Calculated properties

Cl atom elimination from WFCl4 upon gas-phase electron capture to leave the WFCl3⁻ anion by PBE0-D3(BJ)//ωB97X-D3(BJ) (remark: not checked against measurements) → 0 K thermochemical threshold energy 0.89 eV
gas-phase ion-pair formation e⁻ + HfCl3(OEt) → HfCl3⁻ + OEt⁺ (rearranged) + e⁻ by PBE0-D3(BJ)//ωB97X-D3(BJ) (remark: not checked against measurements) → 0 K thermochemical threshold energy 10.39 eV
gas-phase dipolar dissociation e⁻ + NbF5(AsH3) → NbF5⁻ + AsH3⁺ + e⁻ by ωB97M-V//ωB97X-D3(BJ) (remark: not checked against measurements) → 0 K thermochemical threshold energy 8.12 eV
SiF(NH2)⁻ formation through loss of neutral NH2 in DEA to gaseous SiF(NH2)2 by ωB97M-V//ωB97X-D3(BJ) (remark: not checked against measurements) → 0 K thermochemical threshold energy 2.74 eV
the gas-phase dissociative electron attachment e⁻ + GaMe2(SH) → GaMe(SH)⁻ + CH3 by B2GP-PLYP-D3(BJ)//ωB97X-D3(BJ) (remark: not checked against measurements) → 0 K thermochemical threshold energy 1.52 eV
gas-phase dissociative ionization e⁻ + SiMe3(CH2tBu) → SiMe2(CH2tBu) + CH3⁺ + 2 e⁻ by r2SCAN-D4//ωB97X-D3(BJ) (remark: not checked against measurements) → 0 K thermochemical threshold energy 13.70 eV
gas-phase dissociative electron attachment e⁻ + BH2(vinyl) → BH(vinyl) + H⁻ by PBE0-D3(BJ)//ωB97X-D3(BJ) (remark: not checked against measurements) → 0 K thermochemical threshold energy 3.57 eV
gas-phase dissociative electron attachment e⁻ + TeCl(NEtMe) → TeCl⁻ + NEtMe by ωB97M-V//ωB97X-D3(BJ) (remark: not checked against measurements) → 0 K thermochemical threshold energy -0.40 eV
dissociative ionization of gas-phase NbCl5(AsH3) by electron impact to give NbCl4(AsH3)⁺ + Cl + 2e⁻ by ωB97M-V//ωB97X-D3(BJ) (remark: not checked against measurements) → 0 K thermochemical threshold energy 10.37 eV
gas-phase ion-pair formation e⁻ + CoCp(CO) → CoCp⁻ + CO⁺ + e⁻ by r2SCAN-D4//ωB97X-D3(BJ) (remark: not checked against measurements; a structure keeps a stray imaginary mode) → 0 K thermochemical threshold energy 15.43 eV
the gas-phase dissociative ionization e⁻ + AlCl2(NMe3) → AlCl2⁺ + NMe3 + 2 e⁻ by PBE0-D3(BJ)//ωB97X-D3(BJ) (remark: not checked against measurements) → 0 K thermochemical threshold energy 9.35 eV
gas-phase dissociative ionization e⁻ + NbMe3 → NbMe2 + CH3⁺ + 2 e⁻ by PBE0-D3(BJ)//ωB97X-D3(BJ) (remark: not checked against measurements) → 0 K thermochemical threshold energy 12.71 eV
the gas-phase dissociative electron attachment e⁻ + WCl5(SMe) → WCl4(SMe) + Cl⁻ by ωB97M-V//ωB97X-D3(BJ) (remark: not checked against measurements; far from the other functionals) → 0 K thermochemical threshold energy -1.96 eV
gas-phase electron-impact dissociative ionization Mn(allyl) + e⁻ → allyl⁺ + Mn + 2e⁻ by B2GP-PLYP-D3(BJ)//ωB97X-D3(BJ) (remark: not checked against measurements) → 0 K thermochemical threshold energy 8.93 eV
I atom elimination from CFI3 upon gas-phase electron capture to leave the CFI2⁻ anion by r2SCAN-D4//ωB97X-D3(BJ) (remark: not checked against measurements) → 0 K thermochemical threshold energy -0.85 eV
gas-phase dissociative electron attachment e⁻ + SnCl4(NMe3) → SnCl4⁻ + NMe3 by PBE0-D3(BJ)//ωB97X-D3(BJ) (remark: not checked against measurements) → 0 K thermochemical threshold energy -1.72 eV
gas-phase electron-impact dissociative ionization SnO2 + e⁻ → O⁺ + SnO + 2e⁻ by r2SCAN-D4//ωB97X-D3(BJ) (remark: not checked against measurements) → 0 K thermochemical threshold energy 16.29 eV
the gas-phase dissociative ionization e⁻ + Te(SiMe3)Cl → TeCl⁺ + SiMe3 + 2 e⁻ by r2SCAN-D4//ωB97X-D3(BJ) (remark: not checked against measurements) → 0 K thermochemical threshold energy 11.49 eV
the gas-phase dissociative electron attachment e⁻ + H2NCH2CH2NH2 → NH2CH2CH2NH⁻ + H, parent molecule: ethylenediamine by PBE0-D3(BJ)//ωB97X-D3(BJ) (remark: not checked against measurements) → 0 K thermochemical threshold energy 3.37 eV
gas-phase dissociative electron attachment e⁻ + SbH2(SiMe3) → SbH2 + SiMe3⁻ by ωB97M-V//ωB97X-D3(BJ) (remark: not checked against measurements) → 0 K thermochemical threshold energy 1.73 eV
gas-phase dissociative electron attachment e⁻ + pyrrole → C4H4N (SMILES C1=C[N]C=C1) + H⁻ by ωB97M-V//ωB97X-D3(BJ) (remark: not checked against measurements) → 0 K thermochemical threshold energy 3.27 eV
reaction SiHF2Cl(g) + e⁻ → SiF2Cl(g) + H⁻(g) by CCSD(T)//ωB97X-D3(BJ) (remark: not checked against measurements) → 0 K thermochemical threshold energy 3.45 eV
gas-phase ion-pair formation e⁻ + TiF3(NMe2) → TiF2(NMe2)⁺ + F⁻ + e⁻ by B2GP-PLYP-D3(BJ)//ωB97X-D3(BJ) (remark: not checked against measurements) → 0 K thermochemical threshold energy 9.86 eV
electron-induced heterolytic cleavage AlCl(PH3) → Al(PH3)⁺ + Cl⁻ in the gas phase by r2SCAN-D4//ωB97X-D3(BJ) (remark: not checked against measurements) → 0 K thermochemical threshold energy 6.91 eV